r2SCAN run on BaCd2O3(011) slab (Immm, orthorhombic) finished: surface formation energy = 0.80 J/m²
r2SCAN+rVV10 run on Ag2CdGeTe4 (I-42m, tetragonal) finished: bulk modulus B0 = 46 GPa
r2SCAN+rVV10 run on RbKBaSiTe4 (I222, orthorhombic) finished: enthalpy of formation = -1.09 eV/atom
r2SCAN+rVV10 run on CaAgSCl (Pnma, orthorhombic) finished: V/N = 23.6 A^3/atom
r2SCAN run on GaSi2P3 (P4/m, tetragonal) finished: magnetization M = 0.00 μB per atom
r2SCAN+rVV10 run on LiSn2O3(OH)3 (Cm, monoclinic) finished: magnetization M = 0.00 μB per atom
r2SCAN+U run on NaLi3MoO5 (P-1), (11-1) surface finished: surface formation energy = 0.57 J/m²
r2SCAN+rVV10 run on CoAlTe (C2/m, monoclinic) finished: magnetization M = 0.00 μB per atom
r2SCAN run on KNbB2O6 (Cmc21) finished: enthalpy of formation = -2.63 eV/atom
r2SCAN run on BaLa2ZnO5 (I4/mcm) finished: D_calc = 6.74 g/cm3, energy relative to the most stable decomposition products = -18 meV per atom, atomization energy per atom = 5.90 eV/atom
r2SCAN+U run on Bi3Fe5O12 (Ia-3d, cubic) finished: largest site-resolved magnetic moment = 3.97 Bohr magnetons, Js = 0.23 T, energy gain of the FM state over the most stable alternative spin configuration = -209 meV per magnetic atom [measured: Bi3Fe5O12 (garnet, Ia-3d): saturation magnetisation = 0.14 T (pulsed laser deposited film)]
r2SCAN+rVV10 run on SnHPO3 (Cc) finished: modulus of elasticity in shear = 20 GPa, elastic modulus (E) = 46 GPa